formula  system  theory  remark  standard deviation of the whole ESR pattern from In, Ga and H hyperfine splittings [mT]  standard deviation of the whole ESR pattern from In, Ga and H hyperfine splittings (without the nucleus that adds most) [mT]  participation ratio of the spin (as a share of a cell of about 170 atoms)
a-InGaZnO4 (low density, 5.24 g/cc)  O vacancy (charge +1; the missing O was bonded to 1 In, 1 Ga and 2 Zn; nearest metals In at 1.9 Å, Zn at 2.3 Å, Zn at 2.4 Å, Ga at 2.7 Å and Zn at 3.6 Å)  DFT-r2SCAN  not checked against measurements; a learned potential made the glass; this form is never the stable one in HSE06  569.4  21.1  0.032